Simulation summary

Crystal  Space group  Functional  Result
triclinic TlCu2Br8  P-1, no. 2  HSE06  calculated minimum direct energy gap 1.47 eV; calculated band gap including spin-orbit coupling 1.38 eV
tetragonal Zr2MoB2  P4/mbm, no. 127  r2SCAN  unscreened Drude plasma energy 4.55 eV; minimum unscreened plasma energy over polarizations 3.87 eV; lowest bulk plasmon energy 20.19 eV; total solar absorptance of an opaque surface 43 %; daylight transmittance of a 10 nm film 29 %; width of the hyperbolic region 0.00 eV
tetragonal MoRh6Pt  P4/mmm, no. 123  r2SCAN  bulk modulus B_0 283 GPa
trigonal FeIrCl6  P-31c, no. 163  r²SCAN+U+rVV10  occupation n_3d per Fe atom 5.8; occupied Fe 3d band center relative to the valence band maximum -6.80 eV; occupation n_5d per Ir atom 7.4; occupied Ir 5d band center relative to the valence band maximum -2.27 eV; occupation n_3p per Cl atom 5.4; occupied Cl 3p band center relative to the valence band maximum -3.28 eV
monoclinic TiIrO4  Pc, no. 7  r2SCAN  elastic stiffness C11 364 GPa; elastic stiffness C12 232 GPa; elastic stiffness C13 173 GPa; elastic stiffness C22 315 GPa; elastic stiffness C23 221 GPa; elastic stiffness C33 378 GPa
rhombohedral Ag8AuTe6  R-3, no. 148  r²SCAN+rVV10  EFG tensor eigenvalue V_zz for Te -22.0 ×10²¹ V/m²; (V_xx − V_yy)/V_zz at the Te site 0.96
Y2FeSi4  Amm2  r2SCAN  shear modulus G 60.1 GPa; modulus of elasticity in tension 146 GPa; Poisson's ratio σ 0.21; density 4.53 g cm⁻³; hydrostatic bulk modulus 80.5 GPa; universal anisotropic index 0.65
monoclinic MgPdCu  Cm, no. 8  r2SCAN  average volume per atom 14 Å^3/atom
MgScAlO4  R3m  HSE06  calculated minimum direct energy gap 6.11 eV; calculated band gap including spin-orbit coupling 6.11 eV
tetragonal Nb2MoCr  P4/mmm, no. 123  r2SCAN  bulk modulus B_0 175 GPa
trigonal SrInPuBr6  P-31c, no. 163  r²SCAN+U  E_f -1.8 eV atom⁻¹
C12H19CuN5O2S  P-1  r²SCAN+rVV10 shifted to the HSE06 gap  RI (long-wavelength limit) 1.79; ε_inf 3.21; 589 nm refractive index 1.85; static electronic birefringence 0.286; birefringence value (Δn) at λ = 589 nm 0.308; ν_d 17